hybrid DFT (HSE06) predicts that an O vacancy with added F near the interface of SiO2 on the polar faces of 4H-SiC (model 3) (0.8 Å into the amorphous SiO2 from interface 1, the Si face, (0001), of 4H-SiC against SiO2) (remark: one site in one model; the passivant doesn't stay bonded at the defect; not checked against measurements) has a binding energy (positive if bound) relative to interstitial F 3.1 Å into the amorphous SiO2 (Fermi level at mid-gap of 4H-SiC) of 1.36 eV and a binding energy (positive if bound) relative to interstitial F 3.1 Å into the amorphous SiO2 (Fermi level at the CBM of 4H-SiC) of 0.66 eV.